Computed values

MACE-MPA-0 (machine-learned potential) run on AuInI4 (I-4, tetragonal) finished: Hill-averaged shear modulus G_H = 1.10 GPa, VRH-averaged elastic modulus E = 2.91 GPa, elastic stiffness constant C11 = 4.67 GPa, elastic stiffness constant C12 = 0.60 GPa, elastic stiffness constant C13 = 4.52 GPa, elastic stiffness constant C33 = 9.41 GPa
r²SCAN run on HfRhNiCu (Pmmm) (remark: without LO-TO splitting) finished: top zone-centre optical mode = 240 cm⁻¹
DFT-LDA run on AgLi2LaP2 (P-3m1) finished: mean atomic volume = 16.9 Å³/atom
r²SCAN run on ScGaAu2O6 (P2/m, monoclinic) finished: hole effective mass (harmonic mean over directions) = 2.639 m₀, maximum zone-centre vibrational frequency of the computational cell = 794.9 cm⁻¹, ΔH_mix relative to ScAuO3 (Cmmm) and GaAuO3 (Cmmm) = 14.61 meV/atom